DFT results

Calculations on the complex formed by silicon replacing hafnium and niobium replacing hafnium in monoclinic hafnia (P2₁/c, monoclinic) (charge -2, spin 1/2, about C1 symmetry, nucleus: O with 1 Si at 1.70 Å and 2 Hf at 2.11 to 2.15 Å, 4.55 Å from the atom with the most spin) with DD-PBE0 on HSE06 geometries (remark: may be spin-contaminated) yield a ¹⁷O A_iso of 29.5 MHz, a ¹⁷O dipolar hyperfine coupling T (A∥ = a_iso + 2T) of 7.75 MHz, an oxygen-17 quadrupole coupling constant (QCC) of 2.47 MHz and an atomic spin population (Voronoi partitioning) of -0.043 electrons. Calculations on Al on Y's site next to interstitial H in cubic Y2O3 (Ia-3) (charge +2, spin 1/2, on the Y site with 6 O at a mean 2.28 Å, about C1 symmetry, nucleus: O with 3 Y at 2.25 to 2.35 Å, with the most spin) with PBEsol on HSE06 geometries yield a ¹⁷O A_iso of -21.7 MHz, a ¹⁷O dipolar hyperfine coupling T (A∥ = a_iso + 2T) of -88.5 MHz, an oxygen-17 quadrupole coupling constant (QCC) of -10.0 MHz and an atomic spin population (Voronoi partitioning) of 0.607 electrons.